[DFT (r2SCAN)] Ta6InSb in Pm-3: DOS at EF = 1.24 per eV per atom
[DFT (r2SCAN)] Mg-In-Sn compound Mg3In2Sn2 in #12: DOS at EF = 0.31 per eV per atom
[DFT (r2SCAN)] sodium silver uranium sulfide (Na3AgU2S6) in #12: DOS at EF = 0.15 per eV per atom
[DFT (r2SCAN)] calcium rhodium arsenide (CaRhAs2) in #62: DOS at EF = 0.45 per eV per atom
[DFT (r2SCAN)] YZrP2 in R-3m: DOS at EF = 0.39 per eV per atom
[DFT (r2SCAN)] titanium gallium carbide (Ti3GaC) in #65: DOS at EF = 0.53 per eV per atom
[DFT (r2SCAN)] yttrium scandium tin nitride (Y2Sc2Sn2N) in #139: DOS at EF = 0.55 per eV per atom
[DFT (r2SCAN)] Sc-Mg-Au compound ScMg5Au6 in #71: DOS at EF = 0.35 per eV per atom